CH2OH* → CH2* + OH* on Al-terminated NiAl(100)
functional: rev-vdW-DF2
C-O separation at the saddle point for the dissociating bond: 2.17 Å
ν_imag of the transition state (magnitude, slab frozen): 293 cm^-1
total net Bader charge of the adsorbed species in the TS geometry: -1.29 e
ZPE correction to E_a,fwd: -0.12 eV

reaction CO* → C* + O* on Mo(110) precovered with 2.3 acac per nm², 1.75 nm² cell, acac: acetylacetonate
functional: rev-vdW-DF2
remark: the layer has a lower arrangement that the search missed
C-O separation at the saddle point for the dissociating bond: 1.75 Å
ν_imag of the transition state (magnitude, slab frozen): 498 cm^-1
total net Bader charge of the adsorbed species in the TS geometry: -1.82 e
ZPE correction to E_a,fwd: -0.04 eV

O-loss step HCO* → CH* + O* on the ScSi(010) slab (Sc/Si-terminated, bulk cell edges c < a < b)
functional: rev-vdW-DF2
C-O separation at the saddle point for the dissociating bond: 1.92 Å
ν_imag of the transition state (magnitude, slab frozen): 580 cm^-1
total net Bader charge of the adsorbed species in the TS geometry: -2.30 e
ZPE correction to E_a,fwd: -0.07 eV

the reaction HCOOH* → HCO* + OH* on Ru(0001) precovered with 2.9 CH2CHCH2 per nm², 1.02 nm² cell
functional: rev-vdW-DF2
C-O separation at the saddle point for the dissociating bond: 1.94 Å
ν_imag of the transition state (magnitude, slab frozen): 263 cm^-1
total net Bader charge of the adsorbed species in the TS geometry: -0.84 e
ZPE correction to E_a,fwd: -0.04 eV

surface step CH3OH* → CH3* + OH* on Al-terminated ZrAl3(110) with the D0₂₃ structure
functional: rev-vdW-DF2
remark: a lower path, on which other bonds change too, may exist
C-O separation at the saddle point for the dissociating bond: 2.15 Å
ν_imag of the transition state (magnitude, slab frozen): 400 cm^-1
total net Bader charge of the adsorbed species in the TS geometry: -0.62 e
ZPE correction to E_a,fwd: -0.14 eV

the reaction CH3OH* → CH3* + OH* on Rh(111) precovered with 3.0 CH2CHCH2 per nm², 1.01 nm² cell
functional: rev-vdW-DF2
remark: a lower path, on which other bonds change too, may exist
C-O separation at the saddle point for the dissociating bond: 1.95 Å
ν_imag of the transition state (magnitude, slab frozen): 593 cm^-1
total net Bader charge of the adsorbed species in the TS geometry: -0.20 e
ZPE correction to E_a,fwd: -0.09 eV